Simulation summary

| Compound | System | Theory | Remark | Result |
|---|---|---|---|---|
| gas-phase reaction Y(NEtMe)3 + NH3 → Y(NH2)(NEtMe)2 + HNEtMe | - | PBE0-D3(BJ) | not checked against measurements | enthalpy change of the reaction at 298 K 0.8 kJ/mol; entropy change of the reaction at 298 K and 1 bar 41 J/(mol K) |
| bare tungsten(110) | (cyclopentadienyl)tris(dimethylamido)hafnium adsorbed on a full inhibitor layer of aniline (bound by aniline → C6H6N* + ½ H2; 2.0 per nm²), less one molecule per cell,, supercell area 1.48 nm², p_gas = 10 Pa | transition-state theory on optB88-vdW//r2SCAN+rVV10 | not checked against measurements; with estimated vibrations | log10(equilibrium coverage) of the molecularly adsorbed species at 250 °C, as a fraction of sites and with reactions neglected -0.8 |
| hydroxylated rutile SnO2(110), with 4.7 terminal OH and 4.7 bridging OH per nm² | O atom (in ClMoO2; bonded to Mo; accepting an H bond from O; one of 2 alike) of the adsorbed product of the step O-H* + MoO2Cl2 → O-MoO2Cl* + HCl, coverage 0.78 × 10¹⁴ cm⁻² | PBEsol ΔSCF on r2SCAN+rVV10 geometries | its lab check passed, but had no case like this; the product may have lower forms | O 1s XPS peak position on a binding-energy scale zeroed at the adsorbate-free surface's vacuum level and calibrated with one measured line 535.97 eV; O 1s chemical shift referenced to the substrate's own O 1s line 0.03 eV |
| GaN (wurtzite), Sb content 16.7% of cation sites | relaxed lattice parameters and positions (zero stress), one Ga40Sb8N48 SQS, no configurational averaging | r2SCAN+rVV10 | this method missed its lab check; the gap is narrow, which makes responses unsure | ε∞ perpendicular to c 8.06; ε∞,∥ 8.98 |
| amorphous InGaZnO4 (cooled at 3 K/ps) | In atom (bonded to 6 O; 3.61 Å from the defect) at an O vacancy holding one H (charge +1; as H on metal; the missing O was bonded to 2 In and 1 Ga; nearest metals Ga at 1.9 Å, In at 2.0 Å, In at 2.4 Å, Ga at 3.3 Å and Zn at 3.4 Å) | HSE06 on r2SCAN geometries | such values missed their lab check, which had only other elements; a learned potential made the glass | C_Q(¹¹⁵In) 224 MHz |
| a-Al2O3 with a surface OH coverage of 7.2 per nm² | reaction Mo(CO)6 → Mo(CO)5* + CO at a full inhibitor layer of methanesulfonic acid (bound by MeSO3H + OH* → CH3SO3* + H2O; 3.6 per nm²), 1.11 nm² periodic slab model | r2SCAN+rVV10 | not checked against measurements; one patch of a glass that a learned potential made; the slab has a lower form | final-state energy with products adsorbed, relative to reactants at infinite separation 1.68 eV; E(separated products) − E(separated reactants) 1.81 eV |
| monoclinic gallium oxide | point defect Cu_{Ga}, charge -1, spin 1/2, on the Ga site with 6 O at a mean 2.00 Å, about C1 symmetry, nucleus: O with 2 Ga at 1.82 Å and 1 Cu at 1.95 Å, 1.95 Å from the atom with the most spin | DD-PBE0 on HSE06 geometries | - | isotropic part of the ¹⁷O hyperfine tensor -58.4 MHz; uniaxial hyperfine constant b of the oxygen-17 nucleus (A∥ = a + 2b) -8.12 MHz; electric quadrupole interaction constant eQV_zz/h of O-17 6.88 MHz; Voronoi atomic spin population ρ 0.046 electrons |
| reaction AlH(CH3)2* → AlH(CH3)* + CH3* on Al/Ni-terminated NiAl(110) precovered with 8.5 CO per nm² | periodic surface cell of 0.94 square nanometres | RPBE//rev-vdW-DF2 | it binds differently on the clean surface | ΔΔE_TS (covered − clean, each vs. gas phase) 1.85 eV |
| gaseous SeMe(vinyl) | name: methyl(vinyl)selenium | ωB97M-V//ωB97X-D3(BJ) | not checked against measurements | VIE 8.15 eV; AIE 8.02 eV |
| the gas-phase dissociation TeCl(SH) → Te(SH) + Cl | - | B2GP-PLYP-D3(BJ)//ωB97X-D3(BJ) | not checked against measurements | BDE(0 K) 2.52 eV |
| wet-etch step in which H3PO4 in water breaks the Si-N bond of the SiCN cluster model Si(NH2)3-N(CH3)SiH3 | 3 extra explicit H2O, [etchant] = 1 M, associative pathway | ωB97M-V/SMD//B3LYP-D4 | this method missed its lab check | Int3 adduct free energy vs. free reactants (25 °C) -54.9 kJ/mol; G(TS4) − G(separated reactants) for Si-N cleavage at 25 °C -33.8 kJ/mol; Gibbs free energy of the product complex relative to the separated reactants at 25 °C -54.7 kJ/mol |
| gas-phase reaction SnMe3(NHtBu) → SnMe3 + NHtBu | - | a collision-limit estimate on ωB97M(2)//PBE0-D3(BJ) | not checked against measurements | log10 k∞ (s⁻¹), upper bound, 200 °C -14.2; log10 k∞ (s⁻¹), upper bound, 300 °C -8.3; log10 k∞ (s⁻¹), upper bound, 400 °C -4.1 |